Computed values

Within HSE06 on r2SCAN+rVV10 geometries, beryllium and germanium co-doped GaN, hexagonal BN-like polymorph with planarity enforced, 4.17% and 4.17% of cation sites respectively (fully relaxed, single Ga$_{44}$Be$_2$Ge$_2$N$_{48}$ SQS) (remark: not checked against measurements) is found to have a highest filled level relative to the wurtzite phase's (aligned at the anions) of 0.45 eV and a lowest empty level relative to the wurtzite phase's (aligned at the anions) of -0.06 eV.
lithium and boron co-doped ZnO, hexagonal BN-like polymorph with planarity enforced, 4.17% and 4.17% of cation sites respectively (fully relaxed, single Zn$_{44}$Li$_2$B$_2$O$_{48}$ SQS) was studied in HSE06 on r2SCAN+rVV10 geometries (remark: not checked against measurements), where its highest filled level relative to the wurtzite phase's (aligned at the anions) equals -0.12 eV and its lowest empty level relative to the wurtzite phase's (aligned at the anions) equals 0.01 eV.
Within HSE06 on r2SCAN+rVV10 geometries, rock salt AlN with Be on 4.17% of the cation sites and Sn on 4.17% of the cation sites (stress-free, one quasi-random Al44Be2Sn2N48 cell) (remark: not checked against measurements) is found to have a highest filled level relative to the wurtzite phase's (aligned at the anions) of 0.74 eV and a lowest empty level relative to the wurtzite phase's (aligned at the anions) of 1.00 eV.
Within HSE06 on r2SCAN+rVV10 geometries, B1-phase ZnO with Zr occupying 2.08% of the cation sites and 2.08% of the cation sites vacant for charge compensation (fully relaxed, single Zn$_{46}$ZrO$_{48}$ SQS) (remark: not checked against measurements) is found to have a highest filled level relative to the wurtzite phase's (aligned at the anions) of -0.23 eV and a lowest empty level relative to the wurtzite phase's (aligned at the anions) of 0.26 eV.
Within HSE06 on r2SCAN+rVV10 geometries, gallium and lutetium co-doped AlN, hexagonal BN-like polymorph with planarity enforced, 8.33% and 8.33% of cation sites respectively (fully relaxed, single Al$_{40}$Ga$_4$Lu$_4$N$_{48}$ SQS) (remark: not checked against measurements) is found to have a highest filled level relative to the wurtzite phase's (aligned at the anions) of 1.15 eV and a lowest empty level relative to the wurtzite phase's (aligned at the anions) of 0.20 eV.
Within HSE06 on r2SCAN+rVV10 geometries, B3 (zinc blende) GaN with 4.17% of the anion sites substituted by As (no applied stress or strain, modeled with a Ga$_{48}$N$_{46}$As$_2$ cell) (remark: not checked against measurements) is found to have a highest filled level relative to the wurtzite phase's (aligned at the anions) of -0.20 eV and a lowest empty level relative to the wurtzite phase's (aligned at the anions) of -0.31 eV.
zinc blende Zn0.67Mg0.33O with Se on 2.08% of the anion sites (stress-free, one quasi-random Zn32Mg16O47Se cell) was studied in HSE06 on r2SCAN+rVV10 geometries (remark: not checked against measurements), where its highest filled level relative to the wurtzite phase's (aligned at the anions) equals 0.06 eV and its lowest empty level relative to the wurtzite phase's (aligned at the anions) equals -0.12 eV.
Within HSE06 on r2SCAN+rVV10 geometries, planar-constrained hexagonal h-ZnS with 50% of the cations replaced by Mg (fully relaxed, single Zn$_{24}$Mg$_{24}$S$_{48}$ SQS) (remark: not checked against measurements) is found to have a highest filled level relative to the wurtzite phase's (aligned at the anions) of 0.50 eV and a lowest empty level relative to the wurtzite phase's (aligned at the anions) of -0.55 eV.